the (31-43) twin boundary in WC-type TaN
functional: DFT-r2SCAN
remark: a lower structure may exist
smallest N-N interatomic spacing: 2.60 angstrom
smallest N-Ta interatomic separation: 1.92 angstrom
smallest Ta-Ta interatomic spacing: 2.70 angstrom

HF-promoted aqueous hydrolysis of the Si-Si bond of SiH(SiH$_3$)$_2$-SiH$_3$ (Si cluster model), direct mechanism with no adduct intermediate, 3 additional explicit waters, etchant concentration 1 mol/L
functional: ωB97M-V/C-PCM//B3LYP-D4
remark: this method missed its lab check
activation free energy at 25 °C (largest rise from the reactants or any earlier minimum): 166.7 kJ/mol
decadic logarithm of the Eyring–Polanyi rate per bond in s⁻¹ at 25 °C with etchant at 1 mol dm⁻³: -16.4

a-In–Ga–Zn–O with cation ratio In:Ga:Zn = 5:1:6, mean spectrum of 8 random O atoms, quenched structure 1, no defects, broadening of 1 eV, energy axis shifted so the ZnO peak matches experiment
functional: r²SCAN with half a core hole
remark: not checked against measurements; a learned potential made the glass
X-ray absorption cross-section σ at O K-edge peak 1 of 2: 0.98 Mb
O K-edge absorption cross section at the 2nd of 2 peaks: 1.00 Mb

clean Ru(0001) surface, reaction Hf(NEtMe)4 → C12H31HfN4* + H* (by C-H scission; Hf(NEtMe)4 = tetrakis(ethylmethylamido)hafnium) at a full inhibitor layer of aniline (bound by aniline → C6H6N* + ½ H2; 1.9 per nm²), supercell area of 1.57 nm²
functional: optB88-vdW//r²SCAN+rVV10
remark: not checked against measurements
saddle-point energy relative to the isolated reactants: -0.34 eV
activation energy from the adsorbed state: 1.02 eV
ΔE‡ shift of the TS level by the inhibitor (inhibited − uninhibited, best site on each): 2.28 eV
ΔE$_{rxn}$ (separated reactants → adsorbed products): -0.83 eV

Au(N$_2$) + Cl⁺ + 2e⁻ channel in the electron ionization of gas-phase AuCl(N$_2$)
functional: ωB97M-V//ωB97X-D3(BJ)
remark: not checked against measurements; a ligand is only loosely held, with no true bond
minimum energy thermochemically required for the reaction at 0 K: 17.02 eV

clean Mo(110) surface, C atom (bonded to 3 H and Si; one of 3 alike) of intact adsorbed SiMe3(OMe), adsorbed at a surface density of 0.89 × 10¹⁴ per cm²
functional: PBEsol ΔSCF on r²SCAN+rVV10 geometries
remark: not checked against measurements; the hole is probably overscreened in this small cell; a charge-transfer final state, so the main line may lie higher
core-level C 1s binding-energy shift (relative to C bonded to 3 H and Si in gaseous SiMe3(OMe), after adding the adsorbate-free surface's work function): 0.23 eV

ZnInGaO4 (space group R3m), interstitial Si
functional: DFT-r2SCAN
remark: the spin is unsure; a lower state may be missing; the guest may have taken a host atom's site; this charge state isn't settled
Si local moment for q = +3 (PAW sphere): 0.00 Bohr magnetons

amorphous In-Ga-Zn oxide (In:Ga:Zn = 2:1:1), 99 O atoms, defect-free, quenched sample 5
functional: DFT-r2SCAN
remark: not checked against measurements; a learned potential made the glass
mean O 1s core-level binding-energy shift in the initial-state approximation for the 16 sites coordinated by 2 In and 1 Ga, referenced to the mean of all O sites: -0.11 eV
mean deviation of the initial-state 1s binding energy from the all-oxygen average for the 7 oxygen atoms bonded to 2 In, 1 Ga and 1 Zn: 0.11 eV
mean O 1s core-level binding-energy shift in the initial-state approximation for the 4 sites coordinated by 2 In and 1 Zn, referenced to the mean of all O sites: -0.31 eV
mean O 1s core-level binding-energy shift in the initial-state approximation for the 11 sites coordinated by 2 In and 2 Zn, referenced to the mean of all O sites: 0.20 eV
average initial-state chemical shift in O 1s binding energy for the 7 sites that are 3-fold coordinated by indium, referenced to the mean over all oxygen sites: -0.46 eV
mean O 1s core-level binding-energy shift in the initial-state approximation for the 6 sites coordinated by 3 In and 1 Ga, referenced to the mean of all O sites: 0.30 eV